| Compound | Space group | System | Theory | Remark | Result |
|---|---|---|---|---|---|
| Al₃Ni₂ | #164 | N interstitial migration, in the (001) plane, along the fastest axis | r2SCAN + harmonic transition-state theory | not checked against measurements; the lowest interstitial has a host atom off its site, which may take a high barrier to reach; in the undisturbed crystal it would dissolve less, bind to vacancies more strongly and perhaps move faster; the barrier within one plane is at rougher settings; one hop wasn't confirmed by a DFT saddle, so a barrier may be higher; reaching this path from the most stable site may cost more | log10 of the diffusion coefficient in m²/s at 100 °C -17.1; log10 of the diffusion coefficient in m²/s at 400 °C -13.0; log10 of the diffusion coefficient in m²/s at 800 °C -11.1; diffusion E_a (local Arrhenius slope, 400 °C) 0.68 eV; log₁₀[D₀/(m² s⁻¹)] at 400 °C -7.8 |
| the seventh transition state in the aqueous oxidation of the Cd-Te bond of Cd(OH)(H2O)2-TeH (a cluster model of CdTe) by H2O2 | - | 3 further explicit waters, etchant at 1 mol/L, multistep oxidation; at this point: Cd-O forms and Cd-Te breaks | ωB97M-V/SMD//B3LYP-D4 | - | Wiberg bond index (WBI) for the Cd-Te bond to the departing group 0.23; net atomic charge of the cadmium centre from intrinsic atomic orbitals 1.50 e; intrinsic atomic orbital (IAO) charge of the departing tellurium 0.57 e; Wiberg index of the developing Cd···O bond 0.06 |
| wurtzite-structure GaN containing 8.33 at.% beryllium and 8.33 at.% tin relative to total cations | - | σ = 0, Ga₄₀Be₄Sn₄N₄₈ SQS (one configuration), homogeneous P reversal, wurtzite → h-BN-like → inverted wurtzite | r2SCAN+rVV10 | not checked against measurements | activation barrier for ferroelectric switching 426.7 meV per formula unit; ΔE between final and initial polarization states, E_final − E_initial, with dopants kept on their original sites 0.0 meV per formula unit; ferroelectric polarization P_s along c, half of the total reversal 2P_s 133.6 μC cm⁻² |
| α-aluminum oxide | - | Au interstitial defect (Auᵢ), most stable geometry for each charge state | DD-r2SCAN | not checked against measurements | minimum principal component of the elastic dipole tensor, charge state +1, Fermi level at the valence band maximum (positive for expansion) 31.0 eV; P_2 (principal elastic dipole components ordered P_1 ≤ P_2 ≤ P_3, positive = expansive), q = +1, E_F = E_VBM 35.4 eV; maximum eigenvalue of the elastic dipole tensor P_ij for q = +1 and E_F = E_VBM (positive = expansive) 53.8 eV |
| gallium antimonide | - | defect pair of Be incorporated on the Ga sublattice and a H interstitial defect (Be_Ga–Hᵢ), most stable geometry for each charge state | r²SCAN | not checked against measurements | relaxation volume of the defect with charge 0 -1.7 Å3; strain derivative of the formation energy in charge state 0 under tensile biaxial strain in the (001) plane 6 meV/%; lowest slope of formation energy vs. tensile strain among defect orientations, uniaxial stress along [110], charge 0 -4 meV/%; strain sensitivity of the defect formation energy under [110] uniaxial tensile stress, signed maximum over orientations (q = 0) 10 meV/% |
| quartz (silica) | #154 | defect pair of C incorporated on the O sublattice and P incorporated on the Si sublattice (CO–PSi), most stable geometry for each charge state | r²SCAN | not checked against measurements | defect relaxation volume in charge state +1 at E_F = E_VBM -0.2 Å3; relaxation volume at charge +1, Fermi level at the bottom of the conduction band 14.7 Å3 |
| thermal ALD of Ti5Si3 on Si/Ti-terminated Ti5Si3(0001) from TiCpCl3, then SiH3Cl | - | doses: 10 Pa for 2 s then 100 Pa for 10 s, with 5 s purges | a mean-field microkinetic model on optB88-vdW//rev-vdW-DF2 (worse than guessing on published processes) | this model missed its lab check; the model has no sink for the precursor's carbon, so any that stays limits growth; no growth of Ti5Si3, with solid SiC favoured; that may be false, as this functional puts deposition too far uphill | net GPC (Si, 200 °C) 0.00 atoms/nm²; net GPC (Ti, 200 °C) 0.00 atoms/nm²; net GPC (Si, 300 °C) 0.00 atoms/nm²; net GPC (Ti, 300 °C) 0.00 atoms/nm²; net GPC (Si, 400 °C) 0.00 atoms/nm²; net GPC (Ti, 400 °C) 0.00 atoms/nm² |
| reaction SiCl4* → SiCl3* + Cl* on Si-terminated IrSi(011) (axes b < a < c) precovered with 7.6 Cl per nm² | - | cell cross-section 1.57 nm^2 | harmonic transition-state theory on RPBE//rev-vdW-DF2 | the barrier may be too high, as the path starts above the reactants' lowest state; the layer rearranges into a higher form than its reference, and a lower one may exist; may be too fast, as any rise to the separated fragments isn't counted | log10 of the reactive uptake coefficient at 300 °C, excluding site blocking by the layer -40.5 |
| monoclinic HfO2 | P21/c | Al on Hf's site next to Si on Hf's site, charge 0, spin 1/2, about C1 symmetry, nucleus: Hf with 7 O at 2.05 to 2.20 Å, 2.2 Å from the atom with the most spin | DD-PBE0 on HSE06 geometries | a lower, rearranged state exists | spin density integrated over the atom's Voronoi cell -0.011 electrons |
| perovskite-type BaTiO₃ in which 1 Ba are replaced by Bi and 1 Ba by K, per 8 formula units | - | energetically preferred among the configurations studied, no residual stress, space group No. 8 (Cm), a ≤ b ≤ c (pseudocubic), monodomain at 0 K with strain held fixed | PBEsol | the same calculation in r2SCAN+rVV10 missed its lab check; a very soft mode makes the permittivity uncertain along one axis; functionals give different space groups; the cell is polar, so this may be a frozen ferroelectric's response | ⟨ε_s⟩ 376; static dielectric constant along a 550; static relative permittivity along the b axis 550; zero-frequency relative permittivity for E ∥ c 22.2 |
| rutile titanium dioxide | - | vanadium incorporated on the Ti sublattice, charge -1, spin 1, about D2h symmetry, nucleus: Ti with 6 O at 1.93 to 2.00 Å, 3.57 Å from the atom with the most spin, mean of 4 alike | r2SCAN on HSE06 geometries | hardly checked against measurements for such a metal; in a test radical the isotropic part was over 25% off the all-electron value | isotropic HFCC of titanium-47 -0.49 MHz; dipolar hyperfine constant T for ⁴⁷Ti (A∥ = a_iso + 2T) -0.18 MHz |
| clean Cu(100) | - | ordered monolayer of the thiol C7H8S (R-SH → RS* + ½ H2, R = benzyl), coverage 5.26 molecules nm⁻², 2 per surface cell | BEEF-vdW on rev-vdW-DF2 geometries | not checked against measurements; without the metal adatoms that real thiolates bind | average reaction energy per adsorbate (uncoated surface and gas as reference, negative = favourable) -1.03 eV |
| LaAlO₃ in the amorphous state | - | reaction Al-O + CH3OH → Al-OCH3 + H-O of one molecule with one Al-O bond, at one 1.78 Å bond picked for a low transition state and for a low product, with the attacked Al bonded to 4 O, and the leaving O to 3 Al and 1 La at angles of 91°, 92° and 175° to the bond, in the product | r2SCAN+rVV10 | a learned potential made the glass; other bonds change too; the attacked bond doesn't fully break | q_Bader(attacked Al) 2.50 e; Bader charge of the leaving oxygen -1.49 e; partial charge (Bader) on the molecule's O -1.35 e; net Bader charge on the transferring H 0.62 e |
| free-standing Hf₀.₅Zr₀.₅O₂ slab (parent phase: monoclinic P21/c, orientation: (011), cation layers: 8) | - | alternate-plane Hf/Zr ordering, 3 O_ads (peroxo) per 38 Å² on each side | r2SCAN+rVV10 | not checked against measurements | d_7,8 (cation layers numbered from the higher-E_vac surface) 1.486 Å |
| adsorbed SiF₂CH₃ on Co/Si-terminated CoSi₂(110) | - | - | RPBE//rev-vdW-DF2 | the same calculation in rev-vdW-DF2 missed its lab check | E_form using CH₄, SiH₄, HF and H₂ gases as references -2.20 eV |
| gas-phase dissociative ionization e⁻ + Co(acac)(C4H6) → Co(acac)⁺ + 1,3-C4H6 + 2 e⁻ | - | acac: acetylacetonato, ligand: butadiene | r2SCAN-D4//ωB97X-D3(BJ) | not checked against measurements | minimum energy thermochemically required for the reaction at 0 K 9.03 eV |